Calculated properties

clean W(110) surface, surface W atom (bonded to H and 10 W; level with the adsorbate-free surface's top heavy atom; one of 2 alike) beside the adsorbed product of the step H2O → OH* + H* (H2O dissociates at a bond to H), adsorption density 0.88 nm⁻² by r2SCAN ΔSCF on r2SCAN+rVV10 geometries (remark: its lab check passed, but had no case like this; the product may have lower forms) -> W 4f7/2 binding energy (referenced to the Fermi level, calibrated to one measured line) 31.17 eV, W 4f7/2 core-level shift with respect to the substrate line -0.22 eV, initial-state component of the W 4f7/2 binding energy shift with respect to the substrate line -0.08 eV, final-state contribution to the W 4f7/2 core-level shift relative to the substrate peak -0.14 eV
GaN (0001) slab carrying 0.75 F per top Ga plus 3.8 adsorbed HF per nm², removal of one surface atom as GaF3(g), 1.05 nm² slab cell by HSE06//r2SCAN+rVV10 (remark: not checked against measurements; a rebuilt layer, which a real surface needn't reach; an upper bound; the polar slab has an unscreened field) -> minimum removal energy over the sites sampled, any ligands coming from the surface 3.33 eV
OH-terminated amorphous InGaZnO4 (6.9 OH nm⁻²), loss peak (mostly the bend of OH bonded to Al and In) in the infrared difference spectrum (after less before, reacting groups only, field normal to the surface, 20 cm-1 line width) of the step O-H* + O-AlCl2* → (O)2AlCl* + HCl (earlier: AlCl3 monomer binds at O-H and loses Cl as HCl), 1.2 nm² per periodic cell by r2SCAN+rVV10 (remark: such values missed their lab check in r2SCAN+rVV10; one small patch, and a learned potential made the glass; other bonds also changed, which the equation doesn't show; the product may have lower forms) -> ω_harm 1211 cm^-1
AlH(N(CH3)2)2 adsorbed on Al-terminated Ni2Al3(10-11) by detailed balance with unit sticking on r2SCAN+rVV10//rev-vdW-DF2 (remark: the same calculation in rev-vdW-DF2 missed its lab check on binding energies) -> lg(k_des/s⁻¹) at T = 200 °C -15.9, lg(k_des/s⁻¹) at T = 300 °C -9.7, lg(k_des/s⁻¹) at T = 400 °C -5.4
SiH3Cl* dissociation to SiH2Cl* + H* on the Ru/Si termination of CsCl-type RuSi(110), O-precovered at 13.4 nm⁻², slab cell with a surface area of 0.97 nm² by optB88-vdW//rev-vdW-DF2 (remark: the same calculation in rev-vdW-DF2 missed its lab check on clean surfaces' barriers; the layer has a lower arrangement that the search missed; the surface itself rearranges; counts from the reactant's rearranged layer; may include a further rebuilding of the surface; it binds differently on the clean surface) -> transition-state energy relative to that on the clean surface, both referenced to the gas phase 2.40 eV
elemental silicon (Si), Al-Al pair (Al_Si–Al_Si), total magnetization (μB): 1 for q = -1, 0 for q = -2 by HSE06 hybrid DFT (remark: the pair isn't bound at some charges; such barriers missed their lab check, and real ones can be far lower) -> height of the crossing point above the initial-state minimum in the configuration coordinate diagram, electron capture at q = -1 0.01 eV, Marcus-theory energy barrier to electron capture, initial charge -1 0.01 eV, Marcus barrier height for hole trapping at the defect with charge -2 0.97 eV
thermal ALD of RhSi on Si-terminated MnP-type RhSi(011) (axes b < a < c) from Rh(acac)(CO)2, then SiH3CH3, doses: 10 Pa for 2 s then 100 Pa for 10 s, with 5 s purges, acac: acetylacetonate by a mean-field microkinetic model on RPBE//rev-vdW-DF2 (worse than guessing on published processes) (remark: this model missed its lab check; growth from the precursor alone may be false; the precursor already loosens a ligand as it lands; the model has no sink for the precursor's carbon, so any that stays limits growth; no growth of RhSi, with solid C favoured; that may be false, as this functional puts deposition too far uphill) -> net growth per cycle (GPC) of Rh at 100 °C 0.011 atoms/nm², net growth per cycle (GPC) of Si at 100 °C 0.00 atoms/nm²
amorphous LaAlO3, reaction Al-O + H2 → Al-H + H-O of one molecule with one Al-O bond, at one 1.78 Å bond picked as typical, with the attacked Al bonded to 4 O, and the leaving O to 2 Al and 1 La at angles of 114° and 122° to the bond by PBE0-D3(BJ) on r2SCAN+rVV10 geometries (remark: barely checked against measurements; a learned potential made the glass; other bonds change too; probably about 0.2 eV too low, to judge by coupled cluster on molecules; the search is unsure in glasses with a metal; includes the molecule's move from another atom, where it may react more easily) -> reaction barrier measured from the molecule's most stable state beside the bond 2.01 eV
interstitial H in amorphous In2O3 (in cells of 150 atoms), independent structural model 1 with 150 atoms by HSE06 (relaxed in HSE06) + transition-state theory with r2SCAN prefactors (remark: a learned potential made the glass; the activation energy is too high, to judge by measurements on In-Ga-Zn oxides) -> activation energy of the defect diffusion coefficient, charge +1, 100–400 °C 1.20 eV, log10 of the Arrhenius prefactor of the diffusivity in cm²/s for charge +1 between 100 and 400 °C -1.3
alpha-quartz germanium oxide, F-Hf pair (F_O–Hf_Ge), charge 0, spin 1/2, about C1 symmetry, nucleus: Ge with 3 O at 1.75 to 1.77 Å, with the most spin by PBEsol on HSE06 geometries (remark: this charge is never the stable one; the sign means little, as η is near 1) -> ⁷³Ge quadrupolar coupling constant 14.8 MHz
zinc-blende SiGe [F-43m], Cr on Si's site, an ordered alloy, charge 0, spin 1, about Td symmetry, nucleus: Cr with 4 Ge at 2.48 Å, part of the defect and with the most spin by PBEsol on HSE06 geometries (remark: not checked against measurements; may be spin-contaminated) -> ⁵³Cr quadrupole coupling constant 0.00 MHz
OH-terminated α-cristobalite SiO2(101) with 4.9 OH nm⁻² as single silanols, reaction O-AsCl2* + H2O → O-AsCl(OH)* + HCl (co-reactant's ligand exchange; following O-H* + AsCl3 → O-AsCl2* + HCl; the grafted As is bonded to one O of the surface), A_cell = 1.63 nm² by HSE06-D3(BJ)//r2SCAN+rVV10 with a CCSD(T) cluster correction (remark: r2SCAN+rVV10 missed its lab check on barriers; a higher saddle may lie on the way) -> E_act (adsorbed reactants → TS) 1.15 eV, energy of the transition state with respect to the infinitely separated reactants 0.39 eV, transition-state energy relative to the adsorbed products 0.52 eV, overall energy barrier including desorption (largest rise from any state to a subsequent one) 1.15 eV
amorphous gallium-zinc oxide (1:1 Ga:Zn), O atom (bonded to 2 Ga and 1 Zn; 3.70 Å from the defect) at an O vacancy holding two H (charge 0; as two H on metals; the missing O was bonded to 2 Ga and 1 Zn; nearest metals Ga at 1.7 Å, Ga at 2.0 Å, Zn at 2.4 Å, Zn at 3.0 Å and Zn at 3.3 Å) by LAK on r2SCAN geometries (remark: such values missed their lab check; a learned potential made the glass) -> ¹⁷O quadrupolar coupling constant C_Q 4.35 MHz
the aqueous cleavage of the Si-O bond of Si(OH)2-O in the ring Si(OH)2O(SiH2O)2 (a cluster model of strained SiO2) by HO2⁻ (keeping its O-O bond), 3 further explicit waters, etchant at 1 mol/L, associative path by ωB97M-V/C-PCM//B3LYP-D4 (remark: this method missed its lab check) -> free energy of activation ΔG_act (25 °C, max. rise from reactants or any prior minimum) 49.9 kJ mol⁻¹, base-10 logarithm of the per-bond Eyring rate in s⁻¹ at 25 °C and an etchant concentration of 1 mol L⁻¹ 4.0
clean Mo(110) surface, C atom (bonded to H, 2 C and Hf, and to Mo of the surface) of intact adsorbed HfCp(NMe2)3, adsorption density 0.89 nm⁻² by r2SCAN+rVV10 (remark: partly dissociated, with a bond stretched by over 18%) -> interatomic distance between bonded C and H atoms 1.09 angstrom, minimum bond distance r_min(C–C) 1.48 angstrom, length of the longest carbon–carbon bond 1.49 angstrom, interatomic distance between bonded C and Hf atoms 2.88 angstrom, r(C_ads–Mo_surf) 2.15 angstrom, vertical offset Δz from the highest non-H atom of the pre-adsorption surface 2.4 angstrom
amorphous Ga-Zn oxide (Ga:Zn = 1:2), Zn atom (bonded to 4 O; 3.72 Å from the defect) (the higher in shift of 2 such) at interstitial H (charge -1; as a hydroxyl; nearest metals Ga at 2.3 Å, Ga at 2.5 Å, Ga at 2.5 Å, Zn at 3.0 Å and Zn at 3.5 Å) by r2SCAN meta-GGA (remark: not checked against measurements; a learned potential made the glass; metals trap two of the electrons, and in HSE06 such forms are almost never as stable as charge +1; without the cell's charged background, about 0.2 eV higher per unit of positive charge; with the core hole its sign may differ) -> Zn 1s BE shift (initial state only) vs. mean Zn BE of the defect-free film 0.57 eV, Zn 1s binding energy shift without final-state effects, relative to the same atom in the absence of the defect -0.04 eV